| Crystal | Symmetry | System | Functional | Remark | Result |
|---|---|---|---|---|---|
| Cr2(PO4)(P2O7) | C2/c | at 600 K | r²SCAN+U | - | frequency below which heat is carried in 100 nm grains (50%) 77 cm-1; frequency below which heat is carried in 100 nm grains (90%) 256 cm-1 |
| In2S3 | I41md, #109 | electron transport | r²SCAN + SOC | - | highest power factor over relaxation time (300 K) 2.2 ×10¹⁰ W/(m K² s); highest power factor over relaxation time (600 K) 6.0 ×10¹⁰ W/(m K² s); highest power factor over relaxation time (900 K) 10 ×10¹⁰ W/(m K² s) |
| Ca2BN2H | Pnma | electrons | HSE06 + SOC | - | Seebeck coefficient at 600 K (doping 1e+18 per cm³) -694 μV/K; Seebeck coefficient at 600 K (doping 1e+19 per cm³) -496 μV/K; Seebeck coefficient at 600 K (doping 1e+20 per cm³) -300 μV/K; Seebeck coefficient at 600 K (doping 1e+21 per cm³) -125 μV/K |
| CoPd2Te2 | Ibam, #72 | - | r2SCAN meta-GGA | - | net magnetic moment 0.00 μB/atom |
| Al6Ge5 | R-3c, #167 | at 300 K | r2SCAN meta-GGA | - | lattice thermal conductivity 6.5 W/(m K); isotopically pure lattice thermal conductivity 6.6 W/(m K); lattice thermal conductivity in 100 nm grains 2.8 W/(m K); lattice thermal diffusivity 3.4 mm²/s; isochoric heat capacity 1.88 MJ/(m³ K); heat capacity weighted anharmonic linewidth percent of frequency 1.9 |
| Sn3O4 | P42/mbc | - | r2SCAN meta-GGA | - | mean longitudinal polar phonon 55 meV |
| alpha-PbO2-type MgF2 | - | electron transport | r²SCAN + SOC | - | Seebeck coefficient at 600 K (doping 1e+18 per cm³) -502 μV/K; Seebeck coefficient at 600 K (doping 1e+19 per cm³) -306 μV/K; Seebeck coefficient at 600 K (doping 1e+20 per cm³) -130 μV/K |
| RbZn(HSeO3)2Br | P2/c, #13 | p-type carriers | r²SCAN + SOC | - | Seebeck coefficient at 300 K (doping 1e+18 per cm³) 661 μV/K; Seebeck coefficient at 300 K (doping 1e+19 per cm³) 463 μV/K; Seebeck coefficient at 300 K (doping 1e+20 per cm³) 270 μV/K; Seebeck coefficient at 300 K (doping 1e+21 per cm³) 91 μV/K |
| BaZr(BO3)2 | R-3, #148 | O 1s core-level photoemission | HSE06 hybrid DFT | - | binding energy from the valence band top 527.35 eV |
| double perovskite Ba2MgUO6 | - | p-type carriers | HSE06 + SOC | The holes are so heavy that they may hop rather than move in bands, which the calculation assumes | highest power factor over relaxation time (300 K) 27 ×10¹⁰ W/(m K² s); highest power factor over relaxation time (600 K) 27 ×10¹⁰ W/(m K² s); highest power factor over relaxation time (900 K) 26 ×10¹⁰ W/(m K² s) |
| Ag2Te | P212121 | electrons | r²SCAN + SOC | The undoped crystal's own electrons and holes change the coefficient by 10 μV/K or more up to 10¹⁹ per cm³ at 300 K, up to 10¹⁹ at 600 K and up to 10²⁰ at 900 K, and the second set's often at heavier doping and lower temperature too. Those values, of which some even have their sign reversed, hang on the overlap, and on giving electrons and holes the same relaxation time. r2SCAN can close a real gap. HSE06 gives these bands no gap | Seebeck coefficient at 900 K (doping 1e+18 per cm³) -13 μV/K; Seebeck coefficient at 900 K (doping 1e+19 per cm³) -22 μV/K; Seebeck coefficient at 900 K (doping 1e+20 per cm³) -74 μV/K |
| Ba2Mg2P3 | C2/m, #12 | electron transport | r²SCAN + SOC | The undoped crystal's own electrons and holes change the coefficient by 10 μV/K or more up to 10¹⁸ per cm³ at 600 K and up to 10¹⁹ at 900 K, and the second set's often at heavier doping and lower temperature too. Those values hang on the gap, and on giving electrons and holes the same relaxation time. r2SCAN usually makes a gap too narrow. HSE06 gives these bands a gap of 0.94 eV | Seebeck coefficient at 300 K (doping 1e+18 per cm³) -526 μV/K; Seebeck coefficient at 300 K (doping 1e+19 per cm³) -329 μV/K; Seebeck coefficient at 300 K (doping 1e+20 per cm³) -142 μV/K; Seebeck coefficient at 300 K (doping 1e+21 per cm³) -12 μV/K |
| ordered Ba0.5Sr1.5Ge | Pmc21, #26 | at 300 K | r2SCAN meta-GGA | - | cubic forces at classical thermal displacements percent of harmonic 19; four phonon percent of heat carrying phonons scattering 12; tunnelling percent of conductivity 22 |
| La3ZnAlS7 | P63, #173 | - | r2SCAN meta-GGA | - | mean longitudinal polar phonon 33 meV |
| AgAlGeS4 | I-4, #82 | - | r2SCAN meta-GGA | - | largest longitudinal e 0.21 C/m²; largest longitudinal d 4.3 pC/N; largest shear d 8.9 pC/N; size of hydrostatic d 0.0 pC/N; largest longitudinal g 60.7 mV m/N; largest thickness coupling k2 0.9 % |
| C40 WSi2 | - | electron transport | HSE06 + SOC | - | Seebeck coefficient at 900 K (doping 1e+18 per cm³) -17 μV/K; Seebeck coefficient at 900 K (doping 1e+19 per cm³) -138 μV/K; Seebeck coefficient at 900 K (doping 1e+20 per cm³) -308 μV/K; Seebeck coefficient at 900 K (doping 1e+21 per cm³) -161 μV/K |
| Li2TiF6 | P42/mnm | - | r2SCAN meta-GGA | - | energy above hull 0.0 meV/atom; cohesive energy 4.96 eV/atom; density 3.08 g/cm³ |
| Cs3V2Br9 | P63/mmc, #194 | - | r²SCAN+U+rVV10 | - | rms displacement along one axis at 0 K (Cs) 0.051 Å; rms displacement along one axis at 0 K (V) 0.048 Å; rms displacement along one axis at 0 K (Br) 0.053 Å |
| Cu2GaAlS4 | I-42m, #121 | at 600 K | r2SCAN meta-GGA | - | frequency below which heat is carried in 100 nm grains (50%) 52 cm-1; frequency below which heat is carried in 100 nm grains (90%) 123 cm-1 |
| Cs3ZnH5 | I4/mcm, #140 | p-type carriers | HSE06 + SOC | - | Seebeck coefficient at 300 K (doping 1e+18 per cm³) 458 μV/K; Seebeck coefficient at 300 K (doping 1e+19 per cm³) 264 μV/K; Seebeck coefficient at 300 K (doping 1e+20 per cm³) 100 μV/K; Seebeck coefficient at 300 K (doping 1e+21 per cm³) 29 μV/K |
| CaBi2O4 | C2/m | at 300 K | r²SCAN+rVV10 | - | lattice thermal conductivity 4.2 W/(m K); isotopically pure lattice thermal conductivity 4.2 W/(m K); lattice thermal conductivity in 100 nm grains 3.1 W/(m K); lattice thermal diffusivity 2.0 mm²/s; isochoric heat capacity 2.07 MJ/(m³ K); heat capacity weighted anharmonic linewidth percent of frequency 3.2 |
| AgBi2SbO6 | R3, #146 | - | r2SCAN meta-GGA | signs depend on the cell's orientation | electrons' part of the Pockels coefficient (r13) 0.65 pm/V; electrons' part of the Pockels coefficient (r51) 0.70 pm/V; electrons' part of the Pockels coefficient (r33) 0.26 pm/V; electrons' part of the Pockels coefficient (r22) 0.68 pm/V; electrons' part of the Pockels coefficient (r11) -0.09 pm/V; electrons' part of the Pockels coefficient (r41) 0.00 pm/V |
| Sc3Te2S2 | C2/m, #12 | - | r2SCAN meta-GGA | - | mean phonon frequency (Sc) 185 cm-1; mean phonon frequency (Te) 111 cm-1; mean phonon frequency (S) 238 cm-1 |
| Ba2GaBiO | P21/m, #11 | - | r²SCAN+rVV10 | - | rms displacement at 298 K (Ba, a) 0.120 Å; rms displacement at 298 K (Ba, b) 0.103 Å; rms displacement at 298 K (Ba, c) 0.112 Å; rms displacement at 298 K (Ga, a) 0.120 Å; rms displacement at 298 K (Ga, b) 0.111 Å; rms displacement at 298 K (Ga, c) 0.115 Å |